Simulation summary

At the r2SCAN level, ZrGe (space group Cmcm) shows a nearest neighbours (Ge–Ge) of 2.63 Å and a nearest neighbours (Zr–Ge) of 2.74 Å.
At the r2SCAN level, Np₃CaRb₄O₁₂ (space group No. 229) shows an electron density of states mass of 5.6 m_e, an effective density of conduction states at 300 K of 3.4e+20 per cm³, a distance to the next conduction band of its spin of 0.00 eV, a hole density of states mass of 48 m_e, an effective density of valence states at 300 K of 8.3e+21 per cm³ and a distance to the next valence band of its spin of 0.00 eV.
According to r2SCAN, Y2Ga2Al (space group P4/mbm) has a volume of 21.7 Å³/atom.
According to r2SCAN, Pt3Cu2Ag (space group P-3m1) has a field gradient Vzz (Cu) of -2.65 ×10²¹ V/m², a field gradient's asymmetry (Cu) of 0.00, a quadrupole coupling size (Cu) of 14.1 MHz, a highest NQR line (Cu) of 7.05 MHz, a field gradient Vzz (Ag) of -4.28 ×10²¹ V/m² and a field gradient's asymmetry (Ag) of 0.00.
At the r²SCAN+U+rVV10 shifted to the HSE06 gap level, RbBiNiCl6 (space group P312) shows a refractive index at 589 nm (across c) of 1.89 and a refractive index at 589 nm (along c) of 1.82.
According to r2SCAN, Sn₃Nb₁₂As (space group No. 47) has a field gradient Vzz (As) of -1.94 ×10²¹ V/m², a field gradient's asymmetry (As) of 0.04, a quadrupole coupling size (As) of 14.6 MHz and a highest NQR line (As) of 7.31 MHz.
At the r2SCAN level, Fe₃Zr₂Ge (space group No. 194) shows an electrons per atom (filled shells, Zr 4d) of 3.2, a band centre from the Fermi level (filled shells, Zr 4d) of -2.26 eV, an electrons per atom (filled shells, Fe 3d) of 6.8, a band centre from the Fermi level (filled shells, Fe 3d) of -2.40 eV, an electrons per atom (filled shells, Ge 4s) of 1.4 and a band centre from the Fermi level (filled shells, Ge 4s) of -9.59 eV.
At the r2SCAN level, Ir₃Sc₂Si (space group No. 166) shows a mean Bader charge (Sc) of 1.64 e, a mean Bader charge (Ir) of -1.40 e and a mean Bader charge (Si) of 0.93 e.
At the r2SCAN level, Hf4TaIn3 (space group I4/mmm) shows a volume of 21.0 Å³/atom.
At the r²SCAN+rVV10 level, C₁₆H₂₄CoN₂O₁₄S₂ (space group No. 2) shows an electron mass (at 5° from [110]) of 3.2 m_e and an electron mass (along [1−10]) of 4.4 m_e.
At the r2SCAN level, Nb3V3Ir2 (space group Pmm2) shows a volume of 15.4 Å³/atom.
According to r2SCAN, Al₃ZnCa (space group No. 119) has an absorption of a small sphere in water (400 to 700 nm) of 8.7 μm²/μm³ and an absorption of a small sphere in water (700 to 1350 nm) of 5.0 μm²/μm³.
According to r2SCAN, Au₂La₅Si₂ (space group No. 64) has a mean Bader charge (La) of 1.33 e, a mean Bader charge (Au) of -1.70 e and a mean Bader charge (Si) of -1.64 e.
At the r²SCAN+U+rVV10 level, Fe₂TlCsI₈ (space group No. 147) shows a field gradient Vzz (Fe) of -0.107 ×10²¹ V/m² and a field gradient's asymmetry (Fe) of 0.94.
At the r2SCAN level, NbVCP (space group P-6m2) shows a mean Bader charge (Nb) of 1.54 e, a mean Bader charge (V) of 1.40 e, a mean Bader charge (C) of -1.78 e and a mean Bader charge (P) of -1.16 e.
At the r²SCAN+rVV10 level, Sn₂SbSe (space group No. 123) shows a width of hyperbolic range of 0.00 eV and a mean interband ε2 from 800 to 2500 nm of 44.